First-principles data

Compound  Symmetry  Theory  Remark  Magnetic moment [μB/atom]
SrZr2NbN5  Cmc21  DFT-r2SCAN  -  0.00
CoThCl6  P-31c  r2SCAN+U+rVV10  -  0.00
MgMoN2  P63/mmc  DFT-r2SCAN  -  0.00
SrMn(CO3)2  R-3c  r2SCAN+U  -  0.00
CrCoAl2  P4/mmm  DFT-PBEsol  -  0.10
Cu6InP3  R3m  r2SCAN+rVV10  -  0.00
Ni2FeF7  P4/mmm  r2SCAN+U  -  0.00
Sc2HfN  C2/m  DFT-r2SCAN  -  0.00
TiInC  P4/nmm  DFT-r2SCAN  -  0.00
Ge2ON2  Pnnm  DFT-r2SCAN  -  0.00
Na7VO6  P213  r2SCANh  -  0.00
Co6CuP4  P-6m2  DFT-r2SCAN  -  0.00
Ag2IrWO6  P-1  DFT-r2SCAN  the magnetic order is undecided  0.02
VWN3  C2/c  DFT-r2SCAN  the magnetic order is undecided  0.08
CaPb(CO3)2  P-1  DFT-r2SCAN  -  0.00
FeMoF6  Imma  r2SCAN+U  the magnetic order is undecided  0.25